DFT-r2SCAN run on La2Nb2N3 in C2/m finished: C11 = 235 GPa, C12 = 108 GPa, C13 = 102 GPa, C22 = 215 GPa, C23 = 64.4 GPa, C33 = 245 GPa
DFT-r2SCAN run on CeCo3B2 in P6/mmm finished: C11 = 376 GPa, C12 = 102 GPa, C13 = 142 GPa, C33 = 303 GPa, C44 = 138 GPa
DFT-r2SCAN run on Pt3V2S8 in Pbam finished: C44 = 8.7 GPa, C55 = 21.6 GPa, C66 = 42.1 GPa
r2SCAN+rVV10 run on Sr2SbAs2 in P4/mbm finished: C11 = 57.8 GPa, C12 = 55.6 GPa, C13 = 36.9 GPa, C33 = 78.2 GPa, C44 = 24.3 GPa, C66 = 25.6 GPa
DFT-r2SCAN run on Sr4PdPt3 in Pmm2 finished: C11 = 72.0 GPa, C12 = 33.8 GPa, C13 = 35.3 GPa, C22 = 81.6 GPa, C23 = 47.0 GPa, C33 = 84.9 GPa
DFT-r2SCAN run on Ni5Zn in Cmmm finished: C44 = 131 GPa, C55 = 131 GPa, C66 = 124 GPa
DFT-r2SCAN run on TiCuAuZn in F-43m finished: C11 = 154 GPa, C12 = 146 GPa, C44 = 75.2 GPa
r2SCAN+rVV10 run on SrYAuSe3 in P21/m finished: C44 = 25.1 GPa, C55 = 20.4 GPa, C66 = 43.5 GPa, C15 = -5.5 GPa, C25 = 2.4 GPa, C35 = 2.6 GPa
DFT-r2SCAN run on NaLuP2S6 in P-1 finished: C45 = 0.8 GPa, C46 = -0.8 GPa, C56 = -3.2 GPa
DFT-r2SCAN run on BaZn2Ga6 in P4/mmm finished: C11 = 72.8 GPa, C12 = 52.3 GPa, C13 = 34.8 GPa, C33 = 112 GPa, C44 = 41.7 GPa, C66 = 10.3 GPa
r2SCAN+rVV10 run on Bi(HSeO3)(SeO3) in Cmc21 finished: C44 = 2.3 GPa, C55 = 1.0 GPa, C66 = 12.2 GPa
DFT-r2SCAN run on V2WCr in Immm finished: C44 = 106 GPa, C55 = 49.6 GPa, C66 = 26.2 GPa
r2SCAN+U run on MnP2O7 in P-1 finished: C44 = 82.0 GPa, C55 = 74.5 GPa, C66 = 42.7 GPa, C14 = 13.0 GPa, C15 = 19.1 GPa, C16 = -23.3 GPa
r2SCAN+rVV10 run on Co2SeS in P2 finished: C46 = -3.3 GPa
DFT-r2SCAN run on CaFeNiP2 in I-4m2 finished: C11 = 227 GPa, C12 = 33.1 GPa, C13 = 39.9 GPa, C33 = 57.4 GPa, C44 = 77.1 GPa, C66 = 64.4 GPa
DFT-r2SCAN run on V4P2N in Pbam finished: C44 = 118 GPa, C55 = 166 GPa, C66 = 153 GPa
DFT-r2SCAN run on Ni2SbTe3 in C2/m finished: C46 = -4.5 GPa
DFT-r2SCAN run on ScZnSn in P63/mmc finished: C11 = 156 GPa, C12 = 58.2 GPa, C13 = 50.2 GPa, C33 = 78.1 GPa, C44 = 54.7 GPa
DFT-r2SCAN run on BiCo2GaS6 in P21/m finished: C46 = -3.3 GPa
DFT-r2SCAN run on Ba3Sc2HfO9 in P-3m1 finished: C11 = 229 GPa, C12 = 87.3 GPa, C13 = 99.1 GPa, C33 = 215 GPa, C44 = 80.0 GPa, C14 = -15.4 GPa
DFT-r2SCAN run on β-SrCN2 in R-3m finished: C11 = 85.8 GPa, C12 = 36.0 GPa, C13 = 48.0 GPa, C33 = 149 GPa, C44 = 3.5 GPa, C14 = -2.2 GPa
r2SCAN+rVV10 run on POCl2F in P21/c finished: C11 = 19.2 GPa, C12 = 7.6 GPa, C13 = 2.9 GPa, C22 = 16.8 GPa, C23 = 9.7 GPa, C33 = 18.5 GPa
DFT-r2SCAN run on CaB3O4(OH)3 in P21/c finished: C44 = 49.3 GPa, C55 = 55.5 GPa, C66 = 40.1 GPa, C15 = -36.4 GPa, C25 = 16.2 GPa, C35 = -22.0 GPa
r2SCAN+U run on Dy2Co(SO4)2(TeO3)2 in P-1 finished: C11 = 108 GPa, C12 = 24.0 GPa, C13 = 40.0 GPa, C22 = 108 GPa, C23 = 38.0 GPa, C33 = 81.4 GPa
r2SCAN+U run on Ni3Cr10O18 in P-3 finished: C11 = 353 GPa, C12 = 142 GPa, C13 = 155 GPa, C33 = 383 GPa, C44 = 128 GPa, C14 = -9.2 GPa
r2SCAN+rVV10 run on C18H20N4NiO6 in P-1 finished: C44 = 10.1 GPa, C55 = 5.0 GPa, C66 = 11.9 GPa, C14 = -1.0 GPa, C15 = -2.0 GPa, C16 = 3.2 GPa
DFT-r2SCAN run on PtZnGa2 in Cmcm finished: C44 = 8.9 GPa, C55 = 70.6 GPa, C66 = 39.8 GPa
r2SCAN+rVV10 run on TbH2Br in R-3m finished: C11 = 140 GPa, C12 = 34.4 GPa, C13 = 8.7 GPa, C33 = 44.9 GPa, C44 = 10.1 GPa, C14 = -3.1 GPa
DFT-r2SCAN run on SrNiZrS3 in Cmcm finished: C44 = 15.6 GPa, C55 = 40.3 GPa, C66 = 54.1 GPa
r2SCAN+rVV10 run on C8H24F6N7NiP in P-1 finished: C44 = 8.0 GPa, C55 = 13.4 GPa, C66 = 9.4 GPa, C14 = -1.1 GPa, C15 = 0.6 GPa, C16 = 0.5 GPa
DFT-r2SCAN run on Mn2FeB2 in Cmmm finished: C11 = 436 GPa, C12 = 103 GPa, C13 = 138 GPa, C22 = 395 GPa, C23 = 114 GPa, C33 = 369 GPa
DFT-r2SCAN run on SrAu5 in P6/mmm finished: C11 = 130 GPa, C12 = 76.9 GPa, C13 = 89.3 GPa, C33 = 178 GPa, C44 = 21.6 GPa